Rh₂RuTe₆ (P-31m); r2SCAN+rVV10; heat of formation -0.35 eV atom⁻¹
MnNb₃Se₈ (P-3m1); r2SCAN+rVV10 (remark: the magnetic order is undecided); magnetic moment per atom 0.00 μB/atom
BaSr₂Tc₂O₇ (I4/mmm); r2SCAN meta-GGA; magnetic moment per atom 0.00 μB/atom
CeVO4 (C2/m); r2SCAN meta-GGA; heat of formation -3.09 eV atom⁻¹
PbGe₂O₆(12-31) surface (P321); r2SCAN meta-GGA (remark: may be polar); surface energy 1.34 J/m²
Si3N4 (P-3m1); r2SCAN meta-GGA; magnetic moment per atom 0.00 μB/atom
InAl4N5 (I-4); HSE06 hybrid DFT; heat of formation -1.15 eV atom⁻¹
dialuminum triselenide (Al₂Se₃) (P3m1); r2SCAN+rVV10; calculated electronic band gap 1.77 eV; vs measured: Al2Se3 (wurtzite, P63mc): band gap = 3.1 eV (298 K)
BiVO4 (P4/nbm); r2SCAN meta-GGA; density 7.11 g cm⁻³; cohesive energy 5.11 eV atom⁻¹; vs measured: BiVO4 (pucherite, Pbcn): density = 6.57 g/cm³
Mn₂Co₄Ga (Immm); r2SCAN meta-GGA; largest atomic magnetic moment 3.12 Bohr magnetons; saturation magnetisation μ_0M_s 1.63 T; Fermi-level spin polarization magnitude 18 %; min(E_non-FM) − E_FM 12 meV per magnetic atom
NaAg2Cu2Fe5Se10 (P2); r2SCAN meta-GGA; density 4.72 g cm⁻³; signed distance to the hull of all other phases (positive above) 15 meV atom⁻¹; cohesive energy 3.59 eV atom⁻¹
BiPaCl₈ (Pnma); HSE06 hybrid DFT; calculated E_g (direct) 3.62 eV
PtGe₃ (Im-3); r2SCAN meta-GGA; heat of formation -0.12 eV atom⁻¹
Zn2Ga3MoO8 (P4322); HSE06 hybrid DFT; calculated electronic band gap 2.01 eV
Sc₃Ni₂₀P₆ (Fm-3m); r2SCAN meta-GGA; magnetic moment per atom 0.00 μB/atom
MnScAlO4 (R3m); r2SCAN+U; magnetization allowing for noncollinear spins 0.00 T; resultant moment per magnetic site with spin orientations relaxed 0.00 Bohr magnetons
MnSnS2 (Pmn21); r2SCAN+rVV10; largest atomic magnetic moment 4.10 Bohr magnetons; saturation magnetisation μ_0M_s 0.00 T; min(E_non-FM) − E_FM -218 meV per magnetic atom
In₂WO₆ (Pbcn), spin-paired calculation; r2SCAN+rVV10; density 7.82 g cm⁻³; cohesive energy 5.53 eV atom⁻¹
Sc3TiW6Si8 (P21); DFT (PBEsol); DOS asymmetry about the Fermi level (excess of states just below over just above) -10 %; lesser of the two DOS values on either side of the Fermi level 0.41 per eV per atom
V6ZnIn (P4/mmm), (111) surface; r2SCAN meta-GGA; workfunction 4.00 eV
CdZn₂Te₃ (Cmc2₁), light: lamp, lifetime: 1, gap: HSE06, bands: semilocal; HSE06, with r2SCAN's spin-orbit correction; calculated band gap E_g in the photovoltaic cell 1.67 eV
CrTi₂N₃ (Immm); r2SCAN meta-GGA; volume 9.3 Å³ per atom
NbCrC (P4/nmm); r2SCAN meta-GGA; magnetic moment per atom 0.00 μB/atom
Ti5Fe2SiC5 (P4/mmm); r2SCAN meta-GGA; largest atomic magnetic moment 2.05 Bohr magnetons; saturation magnetisation μ_0M_s 0.00 T; Fermi-level spin polarization magnitude 0.00 %; min(E_non-FM) − E_FM -109 meV per magnetic atom
Na₃TbHfO₅ (C2/c); r2SCAN meta-GGA; heat of formation -2.91 eV atom⁻¹
Zr₁₂Co₄C₁₁N (Pmmm); DFT (PBEsol); shear modulus 137 GPa; Young's modulus (Y) 340 GPa
Cu2MoO3 (Cm); r2SCAN meta-GGA; volume 11.3 Å³ per atom
Ni₃HfO₅ (P2₁/m); r2SCAN+U; heat of formation -2.07 eV atom⁻¹
Ti₄Cr₂InGe (P-4m2); r2SCAN meta-GGA; heat of formation -0.24 eV atom⁻¹
CuMgSnVO₆ (P-1); r2SCAN+U; volume 11.6 Å³ per atom
LiTiMoS₄ (Imma); r2SCAN meta-GGA; volume 18.9 Å³ per atom
TlFeTe₂ (Fdd2); r2SCAN+rVV10; heat of formation -0.18 eV atom⁻¹